First-principles data

NH₂* + O* → NH* + OH* over the Al/Cu-terminated (101) face of theta-CuAl₂ was studied in rev-vdW-DF2, where its N-H distance in the transition state (breaking bond) equals 1.61 Å, its H-O distance in the transition state (forming bond) equals 1.08 Å, its magnitude of the transition state's imaginary frequency (rigid slab) equals 161 cm-1, its net Bader charge on the adsorbate in the transition state equals -2.51 e and its zero-point correction to the forward barrier equals -0.10 eV.

B_C–Be_Si in 4H-SiC (4H polytype, charge 0, spin 1/2, on the hexagonal site of Si and the quasi-cubic site of C, about Cs symmetry, nucleus: C with 4 Si at 1.89 to 1.90 Å, 2.95 Å from the atom with the most spin, mean of 2 alike) was studied in PBEsol on HSE06 geometries (remark: this charge is never the stable one; probably depends on the cell's size), where its isotropic ¹³C hyperfine coupling a equals 2.91 MHz, its axial ¹³C hyperfine coupling b (A∥ = a + 2b) equals 2.90 MHz and its net spin on the atom (in its Voronoi cell) equals 0.026 electrons.